DFT results

| compound | method | E_seg (bulk → site) [eV] | ΔΦBn [eV] | dopant-induced volume change [Å3] |
|---|---|---|---|---|
| silicon contacted by amorphous Ti0.50Si0.50 (sample 17) with In in place of Si at site 1 of plane 2 (4 neighboring Si atoms) | r2SCAN (VASP, relaxed) | -0.828 | 0.144 | 6.56 |
| sulfur impurity occupying germanium site 5 in plane 4, surrounded by 1 Ge and 3 Si, at an amorphous Ti0.50(Si,Ge)0.50 contact on Si0.5Ge0.5 (wide sample 3) | r2SCAN (VASP, relaxed) | -1.30 | -0.329 | -10.4 |